According to HSE06, the Sc_Al defect in rhombohedral lanthanum aluminate (remark: this charge state isn't settled) has a distance from the Sc atom to its nearest neighbour, O (charge 0) of 2.01 Å and a displacement of the Sc atom from the lattice site (charge 0) of 0.00 Å.
At the rev-vdW-DF2 level, S in a subsurface interstitial site of stepped Ru(10-15) (1.0 sulfur atoms per nm², in the most stable of the sites lying up to 2.15 Å under the surface) (remark: a host atom moved far off its site; metastable, as a structure with a displaced host atom lies lower) shows a height of S above the clean surface's top atoms of -2.15 Å, a distance from S to the nearest Ru of 2.16 Å and a Bader charge of S of -0.40 e.
According to LAK on r2SCAN geometries, a Ga atom (neighbours O at 1.84, 1.88 and 1.91 Å; H at 1.54 Å; nearest metal Zn at 2.79 Å; 1.54 Å from the defect) at an O vacancy holding one H (charge -1; as H on metal; the missing O was bonded to 3 Ga; nearest metals Ga at 1.5 Å, Ga at 1.9 Å, Ga at 2.0 Å, Zn at 2.5 Å and Zn at 3.4 Å) in amorphous gallium zinc oxide with an atomic Ga:Zn ratio of 1:2 (remark: such values missed their lab check; a learned potential made the glass; it may ionize in a larger cell; metals trap two of the electrons, and in HSE06 such forms are almost never as stable as charge +1) has a quadrupole coupling C_Q of ⁷¹Ga of -28.1 MHz and a field-gradient asymmetry η of 0.19.
According to rev-vdW-DF2, the reaction Rh(CH2CHCH2)(CO)2* → Rh(CH2CHCH2)(CO)* + CO* on Rh(211) precovered with 7.5 NH per nm² (1.07 nm² cell) (remark: this method missed its lab check on clean surfaces' barriers; the layer rearranges into a higher form than its reference, and a lower one may exist; an earlier saddle may be higher) has an activation barrier from the adsorbed reactant of 0.12 eV, an energy of the transition state relative to the gas-phase reactant of -2.08 eV and an energy of the transition state less that on the clean surface, both relative to the gas of 2.11 eV.
According to r2SCAN, an O atom (bonded to 1 In, 2 Ga and 1 Zn; 3.25 Å from the defect) at interstitial H (charge +1; as a hydroxyl; nearest metals In at 2.5 Å, In at 2.6 Å, Ga at 2.6 Å, Zn at 2.7 Å and In at 2.7 Å) in amorphous In-Ga-Zn oxide (In:Ga:Zn = 2:1:3) (remark: not checked against measurements; a learned potential made the glass; without the cell's charged background, about 0.2 eV higher per unit of positive charge; with the core hole its sign may differ) has an initial-state O 1s binding-energy shift (relative to its element's mean in the defect-free film) of 0.66 eV and an initial-state O 1s binding-energy shift (relative to the same atom without the defect) of -0.01 eV.
At the PBEsol on HSE06 geometries level, the Hf_Zr-C_O complex in monoclinic zirconia [P21/c, no. 14] (charge +1, spin 1/2, on the O site with 3 Zr at a mean 2.09 Å, about C1 symmetry, nucleus: Zr with 7 O at 2.04 to 2.29 Å, 3.15 Å from the atom with the most spin) (remark: the isotropic part lacks core polarization) shows an axial ⁹¹Zr hyperfine coupling b (A∥ = a + 2b) of -2.45 MHz.
At the LDA level, polar orthorhombic (Pca21) Hf0.5Zr0.5O2 with Cr on 18.8% of the cation sites and compensating vacancies on 4.69% of the O sites (unstressed, one Hf13Zr13Cr6O61 SQS, uniform polarization inversion, polar → tetragonal → reversed polar) (remark: not checked against measurements; an electronic state is unsure; the tetragonal structure is no minimum here, so the path may pass by others) shows an energy of the reversed state relative to the start, with the dopants left in place of 62.5 meV per formula unit and a spontaneous polarization (half the charge switched along c) of 41.5 μC/cm².
At the PBEsol on HSE06 geometries level, the F_O-C_O complex in ordered Hf0.5Zr0.5O2 [Pc, no. 7] (polar orthorhombic phase, Hf and Zr in alternate (001) planes, charge -2, spin 1/2, on the O site with 1 Hf and 2 Zr at a mean 2.11 Å and the O site with 2 Hf and 2 Zr at a mean 2.19 Å, about C1 symmetry, nucleus: O with 2 Zr at 2.01 to 2.20 Å and 1 Hf at 2.08 Å, 2.2 Å from the atom with the most spin) shows an isotropic ¹⁷O hyperfine coupling a of -4.16 MHz, an axial ¹⁷O hyperfine coupling b (A∥ = a + 2b) of -3.15 MHz, a quadrupole coupling eQVzz/h of ¹⁷O of 1.58 MHz and a net spin on the atom (in its Voronoi cell) of 0.051 electrons.
According to r2SCAN+rVV10, a short-circuited metal/ferroelectric/metal stack of wurtzite Al0.67Sc0.33N (0001) on W(110), topped by Al(111) (8 cation planes thick, ordered alloy with zigzag chains of the rarer cation, bcc W and fcc Al strained to fit the film, abrupt single-domain model, polarized away from the top interface) (remark: not checked against measurements) has a mean out-of-plane polar cation-anion offset in the bulk of 0.50 Å.
At the r2SCAN level, O diffusion along the coincidence interface of Ru(0001) with TiN(001) (domain-matched at 16:11 surface unit cells, 4.3° twist, TiN carrying strains of 3.1% and -0.2%) (remark: this method missed its lab check; an idealized interface) shows a segregation energy from its most stable site in bulk Ru (negative if bound) of -2.33 eV.
At the r2SCAN level, a Zn atom (bonded to 4 O; 3.62 Å from the defect) at an O vacancy (charge +2; the missing O was bonded to 1 Ga and 3 Zn; nearest metals Zn at 2.0 Å, Zn at 2.5 Å, Zn at 2.8 Å, Zn at 2.8 Å and Ga at 3.0 Å) in amorphous In-Ga-Zn-O (In:Ga:Zn = 1:3:6) (remark: such values missed their lab check; a learned potential made the glass; includes a lasting rearrangement of the glass) shows a quadrupole coupling C_Q of ⁶⁷Zn of 15.7 MHz and a field-gradient asymmetry η of 0.16.
At the TASK on r2SCAN geometries level, In2O3 (Ia-3) with Bi on 6.25% of the In sites (1.9×10²¹ cm⁻³) (periodic array of neutral dopants, site beside 6 O, at the undoped r2SCAN lattice, site symmetry -3, no spin-orbit coupling) (remark: not checked against measurements; another form is close in energy, and other methods may prefer it) shows a band velocity relative to the undoped band's (corrected for the array's band folding, conduction band, at the level that one electron per dopant would reach) of 0.88, a spectral weight kept by the unfolded band (conduction band, at the level that one electron per dopant would reach) of 83 %, a share of the band on Bi (conduction band, at the level that one electron per dopant would reach) of 3.7 % and a share of the band on the replaced atom before doping (conduction band, at the level that one electron per dopant would reach) of 3.4 %.
According to r2SCAN+rVV10, the band of the bend of GeH bonded to three Ge (6 modes per cell) at the reacting site after the step H2S(g) → SH* + H* (at two bonded surface atoms (bare Ge and bare Ge)) on otherwise H-terminated Ge(110) (A_cell = 1.4 nm²) (remark: not checked against measurements; the product may have lower forms) has an infrared intensity (per cell, field normal to the surface) of 3.4 km/mol.
According to rev-vdW-DF2, an ordered monolayer of the carboxylic acid C13H26O2 (R-COOH → RCOO* + ½ H2, R = dodecyl) on clean W(110) (packing density 4.72 molecules/nm², 1 per supercell) (remark: a carboxylate has bent over, and binds through its carbon too) has a mean number of bonds to the surface of 6 per molecule and a mean bond length from the molecule's C to the surface's W of 2.47 Å.
At the r2SCAN level, the 102 O atoms in amorphous indium zinc oxide with an atomic In:Zn ratio of 5:1 (defect-free, melt-quenched sample 5) (remark: such values missed their lab check; a learned potential made the glass) shows a mean size of the quadrupole coupling C_Q of ¹⁷O (over all) of 2.92 MHz, a mean size of the quadrupole coupling C_Q of ¹⁷O (over the 28 bonded to 3 metals) of 4.46 MHz and a mean size of the quadrupole coupling C_Q of ¹⁷O (over the 73 bonded to 4 metals) of 2.35 MHz.
At the r2SCAN level, an In atom (neighbours O at 2.09, 2.11, 2.17, 2.25, 2.30 and 2.37 Å; nearest metal In at 3.21 Å) in amorphous In2O3 (a-In2O3) (defect-free, melt-quenched sample 5) (remark: not checked against measurements; a learned potential made the glass) shows an initial-state In 1s binding-energy shift (relative to its element's mean in the defect-free film) of -0.11 eV.
According to PBEsol on r2SCAN geometries, an excess Ni atom in non-crystalline AlN (q = 0, average of the lowest-energy sites of the cells) (remark: not checked against measurements; a learned potential made the glass) has a solution energy (against bulk Ni) of 0.76 eV and a solution energy (against a free Ni atom) of -4.70 eV.
According to LDA on r2SCAN+rVV10 geometries, a free-standing (001) film of 6 cation layers cut from monoclinic (P21/c) HfO2 (2×1 cell, bare, doped with 1 Y for Hf and 1 interstitial H per 53 Å² cell, dopants in the second cation layer) (remark: not checked against measurements; includes a move of the H to the surface) has a solution energy (taking up bixbyite Y2O3 and H2O and giving off monoclinic HfO2) of -1.065 eV per Y and a change on doping in the vacuum-level step (face near the dopants minus far face) of -0.96 eV.
According to HISS, H_i close to the Ge(001)–GeO2 boundary (depth of 0.3 Å in amorphous GeO2 from interface 1, 1 O neighbor(s) in charge state +1, 1 Ge neighbor(s) in charge state -1) (remark: one site in one model; shallow levels aren't counted; includes a wider rearrangement of the stack) has a stable charge with the Fermi level at the VBM of Ge of 1 e and a stable charge with the Fermi level at the CBM of Ge of -1 e.
According to harmonic transition-state theory on rev-vdW-DF2, cleavage of chlorine from surface-bound AlClF2, with AlF2 and Cl both staying adsorbed, on NiAl(100) terminated by aluminum (remark: this method missed its lab check on barriers) has a log10 of the forward rate constant in s⁻¹ (200 °C) of 10.2, a log10 of the forward rate constant in s⁻¹ (300 °C) of 10.7, a log10 of the forward rate constant in s⁻¹ (400 °C) of 11.1, a log10 of the backward rate constant in s⁻¹ (300 °C, per site at unit coverages) of 10.3 and a log10 of the reaction probability per collision from the gas (300 °C) of 0.0.
According to optB88-vdW//rev-vdW-DF2, the reaction Al(C2H5)3Cl* → Al(C2H5)2Cl* + C2H5* on Al/Cu-terminated θ-CuAl2(101) (remark: the same calculation in rev-vdW-DF2 missed its lab check; an earlier saddle may be higher; only an estimate, as no saddle converged) has an activation barrier from the adsorbed reactant of 0.16 eV.
At the r2SCAN+rVV10 level, an F atom (bonded to Mo; one of 6 alike) of intact adsorbed MoF6 on clean (110)-oriented GaAs surface (surface coverage 0.74 nm⁻²) shows a bond length F-Mo of 1.98 Å and a height above the adsorbate-free surface's top heavy atom of 0.7 Å.
According to HSE06//r2SCAN+rVV10, the removal of one surface atom as CuBr(g) on initially bare Cu2O(111), after adsorbing 7.3 HBr per nm² (1.24 nm² cell) (remark: not checked against measurements; a rebuilt layer, which a real surface needn't reach; an upper bound) has a removal energy (at the easiest site found, with any ligands taken from the surface) of 1.40 eV.
According to r2SCAN ΔSCF on r2SCAN+rVV10 geometries, an O atom (in ClMoO2; bonded to Mo, and to Si of the surface; one of 2 alike) of reacted MoO2Cl2 (split into ClMoO2 (on Si) and Cl (on Si)) on unpassivated Si(111) surface in the 2×2 adatom–rest-atom structure (surface coverage 0.65 nm⁻²) (remark: its lab check passed, but had no case like this; the real surface's full reconstruction is left out; other products may be lower; less sure, as electrons probably drifted into a level that the hole pulls down) has a core-level O 1s binding energy (from the vacuum level of the adsorbate-free surface, calibrated to one measured line) of 535.63 eV.
According to HSE06//r2SCAN+rVV10, Ru/ML-WS2 (single adatom) at 3% biaxial tension (remark: the same calculation in r2SCAN+rVV10 missed its lab check on barriers) has a hopping diffusion barrier in the easiest direction of 0.978 eV.
According to rev-vdW-DF2, the reaction dmap* → CH3N(CH3)CH2C(CH3)O* + H* on Al/Cu-terminated η2-CuAl(001) (axes b < c < a) (dmap: 1-dimethylamino-2-propoxide) (remark: not checked against measurements) has a reaction energy (each species adsorbed separately) of 0.26 eV.
At the r2SCAN with HSE06 band edges level, the Al_i defect in cubic lanthanum oxide [Ia-3, no. 206] (under the most favourable growth conditions for the dopant, Δμ_Al = -0.44 eV relative to the elemental phase) (remark: a lower state may be missing; not checked against measurements) shows a formation energy with Fermi level at valence band top (charge +3) of -9.28 eV and a formation energy with Fermi level in mid gap of -1.90 eV.
According to PBEsol, the band of the symmetric C-H stretch of CH3 bonded to Si (3 modes per cell) at the reacting site before the step O-SiMe3* + ZnEt2 → O-ZnEt* + SiMe3Et (earlier: SiMe3(NMe2) binds at O-H and loses NMe2 as HNMe2) on (0001)-oriented α-Al2O3 with a hydroxylated surface (15.3 bridging OH sites/nm²) (A_cell = 1.4 nm²) (remark: not checked against measurements; rough, from few k-points) has an infrared intensity (per cell, summed over both in-plane directions) of 25 km/mol.
According to r2SCAN, the Be_Ga-Be_Ga complex in wurtzite gallium nitride (charge -1, Cs symmetry, local vibrational mode: the 8th highest of 9, in a phonon gap) (remark: its lab check passed, but had no case like this) has a harmonic wavenumber of 451 cm-1 and a harmonic wavenumber (¹⁵N in place of ¹⁴N at an N 1.72 Å from the defect's Be) of 446 cm-1.
At the r2SCAN level, cleavage on the (110) plane of TiAl [P4/mmm] (L10 structure) (remark: this method missed its lab check; r2SCAN probably overstates the clean faces' magnetism; leaves out plastic flow and lattice trapping) shows a Griffith mode-I fracture toughness (lowest over the crack front's directions) of 0.84 MPa m^0.5 and a Griffith mode-I fracture toughness (highest over the crack front's directions) of 0.94 MPa m^0.5.
According to r2SCAN+rVV10, a regular Hf-O bond near the interface of HfO2 on Ge(001) (1.8 Å into the amorphous HfO2 from interface 1, the upper (001) face of Ge against HfO2, total charge 0, reaction: among the atoms of Hf-O + H2O, a step that breaks Ge-Ge, O-Hf, O-Hf, Hf-O and O-H and forms Ge-O, Hf-O, Hf-O and O-H) (remark: one path at one site in one model; an end point may not be fully relaxed; the path dips below its start; not checked against measurements) has a reaction energy (final less initial state) of -0.86 eV.
According to r2SCAN, the C_i-Sn_C complex in diamond (carbon) (charge -1, Cs symmetry, local vibrational mode: the 2nd highest of 5 found about its light atoms) (remark: the defect has a further local mode, which wasn't calculated) has a share of the mode's kinetic energy (on the defect's C) of 0.53, a share of the mode's kinetic energy (on a C 1.37 Å from the defect's C) of 0.21, a share of the mode's kinetic energy (on a C 1.39 Å from the defect's C) of 0.20, a share of the mode's kinetic energy (on a C 1.32 Å from the defect's C) of 0.04 and an angle of the motion from a ⟨111⟩ direction (for the defect's C) of 12 degrees.